DFT results

compound  symmetry  case  method  surface energy [J m⁻²]
Ni2Cu3Al3  P-62m  (10-10) slab, 16.8 Å film  DFT (r2SCAN)  2.04
AgGa2Al3  C2/m  (010) surface, 4.3 Å film  DFT-PBEsol  0.98
NaCaP  F-43m  (110) slab, 4.7 Å film  DFT (r2SCAN)  0.61
ordered W0.5Mo0.5Si  P4mm  (110) slab, 8.9 Å film  DFT (r2SCAN)  2.33